FeNiB2 (space group P2/c)
functional: LDA
mean density of states in a window of roughly ±0.4 eV centred on E_F: 0.539 states/eV per atom
spin polarisation of the electronic states near the Fermi level: -15.92 %
highest spin moment of any atom: 0.262 Bohr magnetons